DFT results

At the transition-state theory on optB88-vdW//r2SCAN+rVV10 level, the reaction Mo(cht)(CO)3 → Mo(cht)(CO)2* + CO* (Mo(cht)(CO)3 = tricarbonyl(cycloheptatriene)molybdenum) at a full inhibitor layer of 3-hexyne (bound by hexyne → C6H9* + ½ H2; 3.4 per nm²), less one molecule per cell, on bare tungsten(110) (10 Pa gas pressure, 1.48 nm² cell) (remark: not checked against measurements; a spectator ligand has slipped on or left its metal; from a constrained structure, not a true saddle; the rate leaves out the wait in a deeper state, so may be far too fast; the top may be a constrained point on the way into the layer; with estimated vibrations) shows a log10 of the reverse rate constant in s⁻¹ (250 °C) of -5.8.
At the transition-state theory on HSE06-D3(BJ)//r2SCAN+rVV10 level, H2 adsorbed on amorphous Al2O3 with 7.2 OH per nm², carrying the product of O-H* + RuCpEt(CO)2 → O-RuEt(CO)2* + CpH (1.11 nm² cell, gas at 10 Pa) (remark: not checked against measurements; one patch of a glass that a learned potential made; the precursor's own reaction is doubtful; the slab has a lower form) shows a log10 of the equilibrium fractional coverage by the intact molecule, ignoring reactions (250 °C) of -7.4.
At the r2SCAN+rVV10 level, an inhibitor layer of imidazole (bound by imidazole → C3H3N2* + ½ H2) on bare ruthenium(0001) (0.6 molecules per nm² in a 1.57 nm² surface cell) (remark: this form may be reached only by further steps) shows a fraction of the surface covered by the molecules' van der Waals spheres of 0.17, a diameter of the widest opening of 9.7 Å and a mean height of the molecules' top atoms above the surface of 2.6 Å.
According to optB88-vdW//r2SCAN+rVV10, the reaction Si(OH)(OtBu)3 → Si(OtBu)3* + OH* (Si(OH)(OtBu)3 = tris(tert-butoxy)(hydroxy)silane) at a full inhibitor layer of (dimethylamino)trimethylsilane (bound by SiMe3(NMe2) → SiC5H14N* + ½ H2; 2.0 per nm²), less one molecule per cell, on bare molybdenum(110) (surface cell area 1.54 nm²) (remark: not checked against measurements) has a reaction energy (from the separated reactants to the adsorbed products) of -1.31 eV.
At the transition-state theory on r2SCAN+rVV10 level, (cyclopentadienyl)tris(dimethylamido)hafnium adsorbed on a full inhibitor layer of 1-hexyne (bound by BuCCH + OH* → C6H9* + H2O; 5.0 per nm²) on amorphous HfO2 with 6.7 OH per nm² (1.19 nm² cell) (remark: not checked against measurements; one patch of a glass that a learned potential made; with estimated vibrations) shows a Arrhenius activation energy of molecular desorption (250 °C) of 0.70 eV, a log10 of the prefactor of molecular desorption in s⁻¹ (250 °C) of 19.1, a log10 of the rate constant of molecular desorption in s⁻¹ (150 °C) of 10.7 and a log10 of the rate constant of molecular desorption in s⁻¹ (250 °C) of 12.3.
According to transition-state theory on ωB97M-V//r2SCAN+rVV10, the reaction MoOCl4 → MoOCl4* (with its Mo=O added across a bond of the surface's Si, which opens) on amorphous SiO2 with 4.1 F per nm² (1.45 nm² cell, gas at 10 Pa) (remark: r2SCAN+rVV10 missed its lab check on sticking probabilities; a higher saddle may lie on the way; one patch of a glass that a learned potential made; the product can fall back, so it assumes a further step that takes 1 s; the slab has a lower form; with estimated vibrations) has a log10 of the net rate per site in s⁻¹, ignoring competing reactions (150 °C) of -19.1, a log10 of the net rate per site in s⁻¹, ignoring competing reactions (250 °C) of -18.1, a log10 of the net rate per site in s⁻¹, ignoring competing reactions (350 °C) of -17.5 and a log10 of the net rate per site in s⁻¹, ignoring competing reactions (450 °C) of -17.0.
According to transition-state theory on r2SCAN+rVV10, Mo(CO)6 adsorbed on a full inhibitor layer of 1,2,4-triazole (bound by triazole → C2H2N3* + ½ H2; 5.6 per nm²), less one molecule per cell, on bare TiN(100) (1.78 nm² cell) (remark: not checked against measurements; with estimated vibrations) has a Arrhenius activation energy of molecular desorption (250 °C) of 0.84 eV, a log10 of the prefactor of molecular desorption in s⁻¹ (250 °C) of 16.4, a log10 of the rate constant of molecular desorption in s⁻¹ (150 °C) of 6.4, a log10 of the rate constant of molecular desorption in s⁻¹ (250 °C) of 8.4 and a log10 of the rate constant of molecular desorption in s⁻¹ (350 °C) of 9.6.
At the transition-state theory on r2SCAN+rVV10 level, tricarbonyl(trimethylenemethane)ruthenium adsorbed on a full inhibitor layer of (dimethylamino)trimethylsilane (bound by SiMe3(NMe2) → SiC5H14N* + ½ H2; 1.9 per nm²) on bare copper(110) (10 Pa gas pressure, 1.08 nm² cell) (remark: not checked against measurements; with estimated vibrations) shows a log10 of the equilibrium fractional coverage by the intact molecule, ignoring reactions (250 °C) of -8.3.
According to transition-state theory on rev-vdW-DF2//r2SCAN+rVV10, the reaction Ru(dmbd)(CO)3 → Ru(dmbd)(CO)2* + CO (Ru(dmbd)(CO)3 = tricarbonyl(2,3-dimethylbutadiene)ruthenium) on β-Si₃N₄(0001) with Si-H and NH surface densities of 6.0 and 6.0 nm⁻² (10 Pa gas pressure, 1.50 nm² cell) (remark: this method missed its lab check on sticking probabilities) has a log10 of the net rate per site in s⁻¹, ignoring competing reactions (150 °C) of -21.7, a log10 of the net rate per site in s⁻¹, ignoring competing reactions (250 °C) of -17.6, a log10 of the net rate per site in s⁻¹, ignoring competing reactions (350 °C) of -14.7 and a log10 of the net rate per site in s⁻¹, ignoring competing reactions (450 °C) of -12.6.
At the optB88-vdW//r2SCAN+rVV10 level, the reaction MoCl5 → MoCl4(Cl)* + Cl* (in which the surface's Si-Cl bond parts, with what it took from the surface in brackets) on Si(100)-(2×1), with one Cl on each dimer atom (1.18 nm² cell) (remark: r2SCAN+rVV10 missed its lab check on barriers) shows an activation barrier (from the adsorbed state) of 0.72 eV and a transition-state energy (relative to the separated reactants) of 0.21 eV.
At the rev-vdW-DF2//r2SCAN+rVV10 level, H2 adsorbed on a full inhibitor layer of 3-hexyne (bound by hexyne + H* → C6H11*; 2.8 per nm²) on wurtzite-structure (B4) CoO(0001) with 5.7 bridging OH per nm², standing in for the native oxide of cobalt (surface cell area 1.40 nm²) (remark: r2SCAN+rVV10 missed its lab check on layers' densities and losses; this method nearly closes the oxide's gap) shows a molecular adsorption energy (negative if bound) of -0.06 eV.
According to transition-state theory on optB88-vdW//r2SCAN+rVV10, the reaction C2H3O2* + H2O → AcOH + OH* at a full inhibitor layer of acetic acid (bound by AcOH → C2H3O2* + ½ H2; 7.2 per nm²) on bare platinum(111) (10 Pa gas pressure, 1.67 nm² cell) (remark: r2SCAN+rVV10 missed its lab check on layers' densities and losses; a higher saddle may lie on the way; includes a rearrangement of the surface) has a Arrhenius activation energy of the reaction from the adsorbed state (250 °C) of 0.67 eV and a log10 of the rate constant of the reaction from the adsorbed state in s⁻¹ (250 °C) of 5.7.
According to rev-vdW-DF2//r2SCAN+rVV10, tetrakis(dimethylamido)hafnium adsorbed on a full inhibitor layer of ethanol (bound by EtOH → C2H5O* + H*; 5.1 per nm²), less one molecule per cell, on bare TiSi₂(001) in the C54 phase (surface cell area 1.57 nm²) (remark: not checked against measurements; the slab has a lower form) has a molecular adsorption energy (negative if bound) of -0.72 eV.
According to r2SCAN+rVV10, the reaction O-H* + Ru(tmm)(CO)3 → O-Ru(CO)3(tmm·H)* (Ru(tmm)(CO)3 = tricarbonyl(trimethylenemethane)ruthenium) at a full inhibitor layer of butylphosphonic acid (bound by BuPO3H2 + OH* → PC4H10O3* + H2O; 3.4 per nm²), less one molecule per cell, on native oxide of molybdenum, modeled as amorphous MoO₃ with 4.1 OH per nm² (surface cell area 1.46 nm²) (remark: not checked against measurements; from a constrained structure, not a true saddle; one patch of a glass that a learned potential made; the reference layer relaxed to a lower form) has a transition-state energy (relative to the separated reactants) of 0.86 eV and a shift of the transition-state energy by the inhibitor (inhibited less uninhibited surface, each at its best site) of 0.81 eV.